Computed values

r2SCAN meta-GGA run on La2RhPd3Sn4 (P-4m2) finished: ρλ product along the least favorable axis = 34.1 ×10⁻¹⁶ Ω m²
r2SCAN meta-GGA run on KNp(SO4)2 (P-1) finished: E(VB) − E(VB−1) in the spin channel of the valence-band maximum = 0.00 eV, depth of the opposite-spin valence-band top below the VBM = 2.80 eV
r2SCAN+rVV10 run on MnAs2Te4 (C2/m) finished: energy above the hull (EAH) = 41 meV per atom, cohesive energy = 2.94 eV/atom, crystallographic density Dx = 5.98 g/cc, formation energy per atom including spin-orbit coupling = -0.133 eV/atom
r2SCAN+rVV10 run on tetragonal ordered Cs0.5Rb0.5InCl4 (I-4) finished: V/N = 32.9 A^3/atom
r2SCAN meta-GGA run on cubic La6Sn2CN (Fm-3m), recoil-free γ-ray resonance absorption by tin-119 finished: Sn Mössbauer shift δ (w.r.t. CaSnO3 or SnO2) = 1.77 mm/s, Sn quadrupole splitting = 0.00 mm/s
r2SCAN meta-GGA run on orthorhombic Ag2PdO2 (Immm) finished: electron effective mass for density of states calculations = 0.66 m_0, effective conduction band density of states (300 K) = 1.3e+19 cm^-3, spacing of the two lowest CBs = 1.64 eV, effective mass of a hole (m*h) = 0.73 m_0, hole density-of-states effective mass = 2.6 m_0, effective density of states for holes at T = 300 K = 1e+20 cm^-3
r2SCAN meta-GGA run on tetragonal Pd4Cu3Ga (I4/mmm) finished: incompressibility = 175 GPa
r2SCAN+rVV10 run on monoclinic ordered Rb1.5Li0.5NpSe3 (C2/m) finished: Rb 4p PDOS per atom integrated over occupied states = 6.0, mean energy of the filled rubidium 4p states measured from the valence band edge = -10.55 eV, Np 6d PDOS per atom integrated over occupied states = 2.3, Np 5f PDOS per atom integrated over occupied states = 3.9, mean energy of the filled neptunium 5f states measured from the valence band edge = -0.65 eV, Se 4p PDOS per atom integrated over occupied states = 4.7
r2SCAN meta-GGA run on monoclinic Ac2MnScS6 (P2_1/c) finished: abs(m_spin) on Mn (SOC) = 3.68 Bohr magnetons
r2SCAN meta-GGA run on tetragonal RhIr4 (I4/m) finished: G = 224 GPa, modulus of elasticity = 556 GPa, Poisson's ratio (μ) = 0.24, crystallographic density Dx = 20.5 g/cc, modulus of hydrostatic compression = 361 GPa, universal anisotropic index = 0.18
r2SCAN meta-GGA run on monoclinic Ca2CmSbO6 (Pc) finished: Sb 5p PDOS per atom integrated over occupied states = 1.0, mean energy of the filled antimony 5p states measured from the valence band edge = -4.51 eV, O 2p PDOS per atom integrated over occupied states = 5.1, mean energy of the filled oxygen 2p states measured from the valence band edge = -2.24 eV
r2SCAN+rVV10 run on monoclinic SO3 (sulfur(VI) oxide) (P2_1/c) finished: average QTAIM charge of S = 3.85 e, average QTAIM charge of O = -1.28 e
r2SCAN meta-GGA run on Mg4ZrNb3N8 (R-3m) finished: ωp = 4.36 eV, √⟨v_F²⟩ = 5.49 ×10⁵ m/s, ρ·λ = 14.8 ×10⁻¹⁶ Ω m², minimum plasma energy ħω_p = 2.61 eV, plasma frequency along the direction where it is highest = 5.01 eV, ρ × λ (best axis) = 11.3 ×10⁻¹⁶ Ω m²
r2SCAN meta-GGA run on orthorhombic W4Mo4Cr (Fmmm) finished: G = 139 GPa, modulus of elasticity = 360 GPa, Poisson's ratio (μ) = 0.29, crystallographic density Dx = 14.1 g/cc, modulus of hydrostatic compression = 291 GPa, universal anisotropic index = 0.11
r2SCAN meta-GGA run on monoclinic RuZn2Ga (P2_1/m) finished: elastic modulus c46 = -3.2 GPa
r2SCAN meta-GGA run on tetragonal FePd12Sb3 (P4/mmm) finished: magnetic moment at the Fe site = 3.59 Bohr magnetons